## the gas-phase dissociative ionization e⁻ + TiHCl → TiCl + H⁺ + 2 e⁻
B2GP-PLYP-D3(BJ)//ωB97X-D3(BJ) results
remark: not checked against measurements
thermodynamic energy threshold E_thr at 0 K: 16.32 eV

## Ru (0001), bare, reaction Ru(PhEt)(Et-chd) → Ru(PhEt)* + Et-chd* (Ru(PhEt)(Et-chd) = (1-ethyl-1,4-cyclohexadiene)(ethylbenzene)ruthenium) at a full inhibitor layer of pyridine (bound by pyridine → pyridine*; 2.5 per nm²), less one molecule per cell,, 1.57 nm² periodic slab, gas held at 10 Pa
transition-state theory on optB88-vdW//r2SCAN+rVV10 results
remark: not checked against measurements; from a constrained structure, not a true saddle; the top may be a constrained point on the way into the layer; with estimated vibrations
Arrhenius Ea of the reaction from the adsorbed state at 250 °C: 0.45 eV
log10 of the forward rate constant from the adsorbed state (s⁻¹) at 250 °C: 8.7
log10 of the backward rate constant (s⁻¹) at 250 °C: -3.0
log10 of the reactive sticking coefficient at 250 °C: 0.0

## Al-doped rutile TiO2 with 2 Al replacing Ti and 1 O vacancy per 8 formula units, lowest arrangement found, (110) film strained 50% of the way to the lattice of SnO2, space group P1
HSE06 on r2SCAN+rVV10 geometries results
remark: not checked against measurements
theoretical electronic band gap: 3.81 eV

## entrance complex for the AlCl2 + CH3Cl abstraction channel of the gas-phase AlCl3 + CH3 reaction, in the doublet electronic state
PBE0-D3(BJ)//ωB97X-D3(BJ) results
remark: not checked against measurements
H_rel (298 K, separated reactants as zero): -48.0 kJ/mol

## amorphous HfO2 with 6.7 OH per nm², C atom (bonded to 2 H, N and C; one of 2 alike) of intact adsorbed trimethyl(pyrrolidino)silane, coverage 0.84 per nm²
r2SCAN+rVV10 results
remark: one small patch, and a learned potential made the glass
shortest C-H bond distance: 1.08 angstrom
max. C-H bond distance: 1.09 angstrom
internuclear distance of the carbon-nitrogen bond: 1.49 angstrom
d_C-C: 1.53 angstrom
vertical distance above the highest heavy atom of the adsorbate-free surface: -0.6 angstrom

## diamond-cubic germanium (Fd-3m), Rh(Ge) defect, dopant-favourable growth limit, (Δμ_Rh, Δμ_Ge) = (-1.12, 0) eV with respect to the elements
r2SCAN with HSE06 band edges results
remark: an unsure finite-size correction; not checked against measurements
formation energy at the VBM for charge state +1: 1.64 eV
formation energy at the VBM for charge state 0: 1.74 eV
formation energy at the VBM for charge state -1: 2.17 eV
formation energy at the VBM for charge state -2: 3.03 eV
formation energy at the VBM for charge state -3: 4.24 eV
E_form (EF at midgap): 1.74 eV

## corundum (aluminum(III) oxide), Cu(Al) defect, defect conc. 1E20/cm³, zero charge, 2 unpaired e⁻, directional avg.
PBEsol (partly with r2SCAN force constants) + T-matrix and Boltzmann transport results
remark: the same calculation in r2SCAN missed its lab check; leaves out scattering by the defect's spin or reorientation
relative decrease in lattice thermal conductivity κL at 300 K: 13 %
thermal resistivity increment ΔW (300 K): 3.9 m K/kW

## bare Rh(111), C atom (bonded to 3 H and Si; C-Si 1.89 Å) of intact adsorbed SiMe3(NHSiMe3), coverage 1.01 per nm²
RPBE ΔSCF on r2SCAN+rVV10 geometries results
remark: not checked against measurements; at best metastable, as a reacted form is lower
core-level C 1s binding-energy shift (relative to C bonded to 3 H and Si in gaseous SiMe3(NHSiMe3), after adding the adsorbate-free surface's work function): -1.18 eV

## clean 2×1-reconstructed Si(001) surface with one As impurity just beneath the reaction site, reaction SiH3CH3(g) → SiH2CH3* + H* (dissociative adsorption) at the two atoms of one dimer (bare Si and bare Si), 2.36 nm² surface cell
r2SCAN+rVV10 results
remark: not checked against measurements
reaction energy from separated reactants to product: -2.19 eV

## bare TiN(100) slab, bis(ethylcyclopentadienyl)ruthenium adsorbed on a full inhibitor layer of benzotriazole (bound by benzotriazole → C6H4N3* + ½ H2; 5.0 per nm²), 1.78 nm² supercell
rev-vdW-DF2//r2SCAN+rVV10 results
remark: not checked against measurements
energy change on adsorption of the intact molecule (negative if bound): -0.63 eV

## gallium-doped tetragonal Hf0.5Zr0.5O2 (space group P42/nmc) with Ga on 6.25% of its cation sites and compensating vacancies on 1.56% of its O sites, εxx = εyy = +2% referred to the polar phase's (111) plane, this phase's own lowest-energy orientation, one SQS realization, Hf15Zr15Ga2O63
r2SCAN meta-GGA results
remark: the same calculation in r2SCAN+rVV10 missed its lab check; the tetragonal cell is distorted, and is tetragonal only on average
orientationally averaged static dielectric constant, clamped cell: 46.6
static ε^S33 in the film frame, fourfold axis at ~55° to the film normal: 40.7
smallest principal value of εr^S (static): 18.4
intermediate principal value of the clamped static dielectric tensor: 43.1
maximum principal value of the clamped static dielectric tensor (constant strain): 78.2

## gallium monophosphide (F-43m), Ge_P at the (110) APB, after in-plane rigid-body translation from the ideal configuration, in the -1 charge state
HSE06 on r2SCAN geometries (VASP) results
remark: not checked against measurements; the reference site may not be converged
E_seg at the site nearest the fault plane, negative for binding: -0.410 eV

## Pt(PF3) + PF3⁺ product channel in the gas-phase dissociation of Pt(PF3)2⁺
ωB97M-V//ωB97X-D3(BJ) results
remark: not checked against measurements
energy of dissociation at 0 K: 4.82 eV

## Zn/Hf co-doped rocksalt AlN with 4.17% Zn and 4.17% Hf on the cation sites, no applied stress, one SQS realization with cell contents Al44Zn2Hf2N48
r2SCAN+rVV10 results
remark: this method missed its lab check
energy above the wurtzite phase: 308.5 meV per formula unit

## short-circuited Ti(0001)/wurtzite Al0.67Sc0.33N(0001)/Ti(0001) capacitor, t = 8 cation layers, cation-ordered alloy (minority species in zigzag chains), Ti (hcp) strained to lattice-match the film, monodomain state
LDA on r2SCAN+rVV10 geometries results
remark: not checked against measurements; an electrode reconstructed; an interface reacted
out-of-plane E-field in the film (negative if depolarizing): 1.1 MV/cm

## amorphous InGaZnO4 cooled from the melt at 3 K/ps, Zn atom (bonded to 4 O; 3.83 Å from the defect) at an O vacancy holding one H (charge -1; as H on metal; the missing O was bonded to 2 Ga and 1 Zn; nearest metals Ga at 1.6 Å, Zn at 1.7 Å, Ga at 2.1 Å, Ga at 3.1 Å and Zn at 3.5 Å)
LAK on r2SCAN geometries results
remark: such values missed their lab check; a learned potential made the glass; it may ionize in a larger cell; metals trap two of the electrons, and in HSE06 such forms are almost never as stable as charge +1
⁶⁷Zn quadrupolar coupling constant C_Q: 36.8 MHz

## a free-standing (101) film of 6 cation layers cut from rutile (P42/mnm) TiO2, 2×1 cell, with 7 H2O taken up on each face per 50 Å² cell
r2SCAN+rVV10 results
remark: not checked against measurements; these methods wrongly put other TiO2 phases below rutile
total energy referenced to the bulk P42/mnm rutile phase and isolated H2O molecules (T = 0 K): -254.6 meV per cation

## CuAu-I GaAlAs2, Na(Al) defect, ordered phase of the alloy
r2SCAN meta-GGA results
unpaired-electron count n_unp at a net charge of -1: 1
unpaired-electron count n_unp at a net charge of -2: 0.0

## H-covered Si(111) with one adatom bound to each topmost Si, etch step (*Si)Ge(OH)3 + HCl(g) → *SiH + GeCl(OH)3(g) (HCl breaking the last Ge-Si back bond), 1.15 nm² surface cell
rev-vdW-DF2//r2SCAN+rVV10 results
remark: r2SCAN+rVV10 missed its lab check on barriers
energy barrier from the adsorbed reactants to the transition state: 1.61 eV
transition-state energy relative to the separated reactants: 1.17 eV
activation energy of the reverse reaction starting from the adsorbed products: 1.47 eV

## bare (110)-oriented molybdenum surface, surface Mo atom (bonded to H and 10 Mo; level with the adsorbate-free surface's top heavy atom; one of 3 alike) beside reacted SiH4 (split into SiH (on Mo) and 3 × H (on Mo)), θ = 0.89 nm⁻²
r2SCAN+rVV10 results
remark: other products may be lower
internuclear distance of the molybdenum-hydrogen bond: 1.95 angstrom
d_min(Mo–Mo): 2.65 angstrom
longest Mo–Mo bond length: 3.17 angstrom

## Cu bulk (Fm-3m), etch reaction Cu(s) + HCl(g) + PEt3(g) → CuCl(PEt3)(g) + 0.5 H2(g)
r2SCAN+rVV10 results
overall reaction energy, normalized per atom removed: -0.30 eV

## reaction Al(N(CH3)2)(MeCp)* → Al(N(CH3)2)* + (MeCp)* on Al/Sc-terminated Al3Sc(111)
rev-vdW-DF2 results
remark: the surface itself rearranges
d(Al–C) at the transition state for the bond being cleaved: 2.58 angstrom
transition-state imaginary-mode wavenumber with immobile slab atoms, sign dropped: 42 cm⁻¹
ΔE_ZPE‡ for the forward reaction: -0.01 eV

## cleavage of the WF2–H bond in gas-phase WHF2
PBE0-D3(BJ)//ωB97X-D3(BJ) results
remark: not checked against measurements; a ground state's spin is unsure
BDE(0 K): 2.72 eV

## bare (110)-oriented tungsten surface, C atom (in CH3; bonded to 3 H, and to 3 W of the surface; one of 2 alike) of reacted GaMe3 (split into CH3Ga (on W) and 2 × CH3 (on W)), θ = 0.88 nm⁻²
r2SCAN ΔSCF on r2SCAN+rVV10 geometries results
remark: its lab check passed, but had no case like this; other products may be lower
C 1s binding energy (referenced to the Fermi level, calibrated to one measured line): 284.37 eV